Calculated properties

## clean GaAs(001)-c(4×4)β, strained by +3.0% in its plane, neutral Al atom on Ga's site, 1.35 nm² cell
ωB97M-V//r²SCAN+rVV10 results
remark: r2SCAN+rVV10 missed its lab check
E_seg (atomic layer 9 → 3, negative = favorable): 0.02 eV
fifth-layer segregation energy relative to the ninth atomic layer (negative if favorable): -0.02 eV
segregation energy from the ninth to the seventh atomic layer (negative if favourable): 0.00 eV